Calculated properties

Calculations on a single germanium vacancy near the boundary between SiO2 and (001) Si0.75Ge0.25 pseudomorphically strained to silicon (Si0.75Ge0.25 side of interface 1, d = 2.1 Å, NN = 1 Ge + 3 Si) with HISS (remark: one site in one model; the defect moves or rebonds away from this site; includes a wider rearrangement of the stack; its rebonding leaves an atom further out short of a bond; the same calculation in HSE06 missed its lab check) yield a transition level above valence band of Si0.75Ge0.25 (+1/0) of 0.01 eV and a transition level above valence band of Si0.75Ge0.25 (0/-1) of 0.59 eV.